- Au1 Mg1 Pd1 Zn1 (F-43m): PBEsol density of states within about 0.2 eV of the Fermi level 0.316 states/eV per atom, mean Fermi velocity 11.01 10⁵ m/s, shear modulus (Hill average) 22.72 GPa, Young's modulus (Hill average) 64.24 GPa, elastic constant C11 126.3 GPa, elastic constant C12 123.3 GPa
- Al1 Au3 Zn2 (Cmmm), at a pressure of 2.5 GPa: HSE06 density of states within about 0.2 eV of the Fermi level 0.168 states/eV per atom
- Hf1 Ni1 P1 (P-6m2): r2SCAN+SOC density of states within about 0.2 eV of the Fermi level 0.515 states/eV per atom, mean Fermi velocity 4.379 10⁵ m/s
- A15 Nb3Sn (Pm-3n), +1% uniaxial strain along [111]: v2-sregTM density of states within about 0.2 eV of the Fermi level 1.446 states/eV per atom